First-principles data

Calculations on rock salt cobalt(II) oxide (space group Fm-3m, #225) with DFT-PBE (remark: not the ground state; doubtful) yield a density of 6.515 g/cm³. When it is measured, the density is 6.43 g/cm³ (cubic). Calculations on Hf2 O6 Sn1 (space group Immm, #71) with DFT-r2SCAN yield a density of 9.821 g/cm³, a mean distance to the nearest neighbour of 2.177 Å, a lattice constant a of 3.539 Å, a lattice constant b of 5.052 Å, a lattice constant c of 10.81 Å and a mean distance from the Sn site to its 8 nearest neighbours of 2.190 Å. Calculations on Al2 O6 Sr1 Ti1 (space group R32, #155) with DFT-PBE yield a density of 4.555 g/cm³, a mean distance to the nearest neighbour of 1.918 Å, a lattice constant a of 5.242 Å, a lattice constant c of 13.12 Å and a mean distance from the Ti site to its 3 nearest neighbours of 1.913 Å. Calculations on Si4 Ta1 Zr1 (space group Amm2, #38) with DFT-PBEsol yield a density of 6.875 g/cm³, a mean distance to the nearest neighbour of 2.544 Å, a lattice constant a of 3.630 Å, a lattice constant b of 3.614 Å, a lattice constant c of 14.15 Å and a mean distance from the Ta site to its 10 nearest neighbours of 2.706 Å. Calculations on Hf3 Se8 Sn1 (space group P-3m1, #164) with PBE+D3(BJ) yield a density of 7.223 g/cm³, a mean distance to the nearest neighbour of 2.680 Å, a lattice constant a of 3.743 Å, a lattice constant c of 24.37 Å and a mean distance from the Se site to its 3 nearest neighbours of 2.680 Å. With DFT-PBEsol, we obtain for Ba2LaAg3O7 (space group Pmmm) a density of 6.984 g/cm³, a mean distance to the nearest neighbour of 2.206 Å, a lattice constant a of 4.005 Å, a lattice constant b of 4.163 Å, a lattice constant c of 12.11 Å and a mean distance from the Ag site to its first shell of neighbours of 2.091 Å. Calculations on ordered Al0.5Ga0.5As (space group Cc, #9) with DFT-PBEsol yield a density of 4.452 g/cm³, a mean distance to the nearest neighbour of 2.458 Å, a lattice constant a of 8.019 Å, a lattice constant b of 13.89 Å, a lattice constant c of 7.723 Å and a β of the conventional cell of 121.2 °. Calculations on C1 Ge1 Mn3 (space group Pm-3m, #221) with DFT-PBEsol yield a density of 7.886 g/cm³, a mean distance to the nearest neighbour of 2.028 Å, a lattice constant a of 3.745 Å and a mean distance from the Ge site to its 12 nearest neighbours of 2.648 Å. Calculations on carbon dioxide (CO2) (space group Pna21, #33) with DFT-PBE yield a density of 3.107 g/cm³, a mean distance to the nearest neighbour of 1.393 Å, a lattice constant a of 4.120 Å, a lattice constant b of 5.615 Å, a lattice constant c of 4.067 Å and a mean distance from the C site to its 4 nearest neighbours of 1.405 Å. In experiments on CO2 (solid, Pa-3), the density is 1.6 g/cm³. With DFT-PBEsol, we obtain for Bi2RuAlO6 (space group P4/mmm) a density of 9.371 g/cm³, a mean distance to the nearest neighbour of 2.052 Å, a lattice constant a of 5.488 Å, a lattice constant c of 3.778 Å and a mean distance from the Al site to its 6 nearest neighbours of 1.888 Å. With DFT-PBEsol, we obtain for Al1 Ga5 Sb6 (space group P3m1, #156) a density of 5.337 g/cm³, a mean distance to the nearest neighbour of 2.648 Å, a lattice constant a of 4.315 Å, a lattice constant c of 21.34 Å and a mean distance from the Sb site to its 4 nearest neighbours of 2.651 Å. Calculations on Co6 Nb1 Ti1 (space group P4/mmm, #123) with DFT (LDA) yield a density of 9.381 g/cm³, a mean distance to the nearest neighbour of 2.474 Å, a lattice constant a of 3.528 Å, a lattice constant c of 7.031 Å and a mean distance from the Ti site to its 12 nearest neighbours of 2.476 Å. Calculations on gold (Au) (+4.5% biaxial strain in the (001) plane) with DFT-PBE yield a density of 18.10 g/cm³, a mean distance to the nearest neighbour of 2.896 Å, a shortest distance from Au to its first shell of neighbours of 2.896 Å, a longest distance from Au to its first shell of neighbours of 3.071 Å and a strain normal to the (001) plane of -7.760 %. As measured, unstrained Au (native gold, Fm-3m) has a density of 19.3 g/cm³. Calculations on fluorite-type cobalt disilicide (-0.5% biaxial strain in the (001) plane) with DFT-PBEsol yield a density of 5.080 g/cm³, a mean distance to the nearest neighbour of 2.303 Å, a shortest distance from Co to its first shell of neighbours of 2.303 Å, a longest distance from Co to its first shell of neighbours of 2.303 Å and a strain normal to the (001) plane of 0.607 %. In the lab, unstrained CoSi2 (cubic, Fm-3m) shows a density of 4.95 g/cm³. With DFT-PBE, we obtain for Mo1 O12 Te3 (space group P4/m, #83) a density of 5.209 g/cm³, a mean distance to the nearest neighbour of 1.916 Å, a lattice constant a of 5.287 Å, a lattice constant c of 7.649 Å and a mean distance from the Te site to its 5 nearest neighbours of 1.927 Å. Calculations on wurtzite manganese(II) oxide (space group P63mc, #186) (spins alternating (11-20) planes) with DFT-PBEsol yield a density of 4.892 g/cm³ and a mean distance to the nearest neighbour of 1.980 Å. As measured, MnO (Fm-3m) has a density of 5.43 g/cm³ (293 K).